First-principles data

When P at the (20-21)[1-210] symmetric tilt grain boundary of hcp Ru (one impurity atom per 0.72 nm²) is calculated with r2SCAN (remark: this method missed its lab check), the segregation energy at the preferred site with respect to the substitutional position in bulk Ru (negative = exothermic) is -1.37 eV.